Calculated properties

dissociation of adsorbed CH<sub>3</sub>CHCHC into adsorbed CH<sub>2</sub>CHCHC and H on Ni/Si-terminated NiSi(010) (b < a < c setting)
functional: rev-vdW-DF2
remark: this method missed its lab check
E<sub>a</sub> from the adsorbed reactant: 1.07 eV

Al(CH<sub>3</sub>)<sub>2</sub>Cl* dissociation to Al(CH<sub>3</sub>)Cl* + CH<sub>3</sub>* on the Al termination of θ-CuAl<sub>2</sub>(001) at a precoverage of 6.8 I atoms nm⁻², 1.46 nm² surface supercell
functional: rev-vdW-DF2
remark: this method missed its lab check on clean surfaces' barriers; the saddle has no imaginary mode on a rigid slab; the surface itself rearranges; the layer rearranges into a higher form than its reference, and a lower one may exist
E<sub>a</sub> from the adsorbed reactant: 1.36 eV
transition-state level on the energy profile, with the gas-phase reactant as zero: 0.78 eV